DFT results

Compound  Symmetry  System  Theory  Remark  Energy of substitution [eV]
WMo3S8  Pmm2  Br substituting for S (site 4 of 4), 1 in 16  PET-MAD-S 1.6+D3(BJ) (machine-learned potential)  -  1.00
hexagonal ZnSe  -  point defect P(Se), +2% biaxial strain in the (0001) plane, 1/18 doping  PBE  -  1.92
Hg3Cd3Se2Te4  P3m1, trigonal  point defect In(Cd) (next to 3 Se and 1 Te), 1 out of 9  PBEsol  -  0.61
CrTiC2  R-3m, rhombohedral  point defect Mo(Cr), 1 out of 7  LDA  -  -0.04
AgPdMg2  Cmmm, orthorhombic  point defect Hg(Ag), +1.2% biaxial strain in the (110) plane, 1/8 doping  PET-OMAD-S (machine-learned potential)  -  -0.24
chalcopyrite BeGeP2  -  point defect Li(Be), 1 out of 8  PBEsol  -  1.22
θ-Al2O3  -  point defect Hg(Al) (6-fold site), 1 out of 12  SevenNet-l3i5+D3(BJ) (machine-learned potential)  -  8.93
ordered In0.25Ga0.75As  Amm2, orthorhombic  point defect Zn(In), 1 out of 4  r²SCAN  -  0.44
ordered Hg0.5Zn0.5S  P6_3mc, hexagonal  point defect Se(S) (next to 1 Hg and 3 Zn), 1 out of 16  PBEsol  -  0.14
TiSiC2  P3m1, trigonal  point defect Bi(Ti) (site 3 of 3), 1 out of 9  LAK  doubtful: it includes the strain energy of another functional's geometry  4.98
LiB4Ge  Pmmm, orthorhombic  point defect Pb(Li), 1 out of 4  PET-OMat-S (machine-learned potential)  -  2.67
La2AuAgSb4  P-4m2  In substituting for Ag, 1 in 4  r²SCAN  doubtful: it includes the strain energy of another functional's geometry  0.25
SnMn3  P6_3/mmc, hexagonal  point defect Ga(Sn), 1 out of 6  PBEsol  -  -0.17
TaSiC2  P63mc  Cr substituting for Ta, 1 in 8  MACE-MPA-0 (machine-learned potential)  -  0.73
MoTaS4  P-3m1, trigonal  point defect Bi(S) (site 1 of 4), 1 out of 24  PBE+D3(BJ)  -  1.82
Al2VTi3C2  P3m1, trigonal  point defect Hf(Ti) (site 3 of 3), 1 out of 12  PET-OMat-S (machine-learned potential)  -  0.29
TiHfN  Cmmm, orthorhombic  point defect Nb(Hf), 1 out of 8  PBEsol  -  0.53
Nb3TaC3  R3m, rhombohedral  vanadium-on-Ta substitution, 1 out of 4  PBE  -  0.39
Ga4TeSeS2  P3m1, trigonal  point defect Br(Te), 1 out of 4  PBE+rVV10L  doubtful: it includes the strain energy of another functional's geometry  -0.15
MoTiLa2N4  P-6m2, hexagonal  point defect C(N) (next to 3 La, 1 N and 3 Ti), 1 out of 16  PET-MAD-S 1.6 (machine-learned potential)  -  2.51
GaInZn3O6  R3m, rhombohedral  point defect Sn(In), 1 out of 4  PBE  doubtful: it includes the strain energy of another functional's geometry  0.21
tetragonal WSi2  -  point defect Ta(W), -3.6% biaxial strain in the (001) plane, 1/9 doping  PBEsol  -  -0.08
NiCo4Si10  C2/m, monoclinic  point defect Ga(Si) (site 4 of 5), 1 out of 30  PET-OMat-S (machine-learned potential)  -  0.30
ZnMg2O3  P2/m, monoclinic  point defect Al(Zn), 1 out of 8  PET-OMat-S (machine-learned potential)  -  -1.94